Crystal & Space group & Case & Method & Remark & Result \\
\hline
hydroxylated (1-102)-oriented α-Al2O3 slab with 4.1 singly coordinated and 4.1 bridging OH groups per nm² & - & Cl atom (in Cl3Si; bonded to Si; one of 3 alike) of reacted SiCl4 (split into Cl3Si (on O) and Cl (on Al)), surface coverage 0.82 nm⁻² & r2SCAN+rVV10 & other products may be lower & Cl–Si bond length 2.01 Å; height above the topmost non-hydrogen atom of the adsorbate-free surface 1.7 Å \\
4H-SiC & P6_3mc, hexagonal & Cl dopant on a C site adjacent to a Sc dopant on a Si site, 4H, q = -1, C1 defect symmetry & RPBE at r2SCAN's lattice & - & shortest Cl–Si bond length at the defect 2.194 Å \\